DFT results

Ga3WN5 in Pc, no spin
functional: r2SCAN meta-GGA
energy of formation: -0.53 eV per atom

CoSn2O6 in P-1
functional: r²SCAN+U+rVV10
energy of formation: -1.58 eV per atom